DFT results

With rVV10, we obtain for C6H8Br2N2Ni (space group P2/c, monoclinic) a computed smallest direct gap of 0.654 eV.